Calculated properties

Q: What does GGA-PBEsol give for ScTi3N4 (P63/mmc)?
A: The D_calc is 5.245 g/cm^3, the nearest-neighbor distance averaged over all atoms is 2.111 Å, the lattice constant a is 3.002 Å, the length of lattice vector c is 19.84 Å and the avg. NN distance at the Sc site (6 neighbors) is 2.216 Å.